Calculations on an O vacancy near the interface of monoclinic HfO2(001) on amorphous SiO2 (6.0 Å into the amorphous SiO2 from interface 1, total charge +1, reaction: Si-H-Si → Si-Si + H on a nearby anion) with r2SCAN meta-GGA (remark: one path at one site in one model; not checked against measurements) yield an activation energy of the forward reaction of 2.03 eV, an energy of the transition state relative to the final state of 1.32 eV and an EFS − EIS of 0.71 eV. Calculations on a gallium dangling bond back-bonded to three nitrogen atoms near the interface of Al2O3 with the (0001) surface of Al0.25Ga0.75N (0.9 Å into the Al0.25Ga0.75N from interface 1, the Ga face, (0001), of Al0.25Ga0.75N against Al2O3, total charge 0, reaction: Ga-H + HF → Ga-F + H2) with HISS (remark: one path at one site in one model; an end point may not be fully relaxed; not checked against measurements) yield an activation energy of the forward reaction of 0.33 eV.